First-principles data

AlAs (space group No. 216), sheared along [11-2] on the (111) plane with hydrostatic pressure held at 4 GPa, remaining stresses relaxed, stress and strain referenced to the hydrostatically compressed crystal
functional: DFT (r2SCAN)
interatomic distance of the most elongated Al-As neighbor pair at 0% applied shear strain: 2.419 Å
interatomic distance of the most elongated Al-As neighbor pair at 1.4% applied shear strain: 2.419 Å
interatomic distance of the most elongated Al-As neighbor pair at 3.5% applied shear strain: 2.419 Å
interatomic distance of the most elongated Al-As neighbor pair at 7% applied shear strain: 2.422 Å
interatomic distance of the most elongated Al-As neighbor pair at 10.5% applied shear strain: 2.425 Å
interatomic distance of the most elongated Al-As neighbor pair at 14% applied shear strain: 2.430 Å